Simulation summary

Within hybrid DFT (HSE06), Y11AgNb3ReO28 [P1] is found to have a computed band gap of 1.94 eV.

A neutral scandium-site vacancy (V_Sc) in La4Sc4AsSe10Br [P1] was studied in DFT (r2SCAN), where its vacancy-induced change in total magnetic moment equals 1 μB.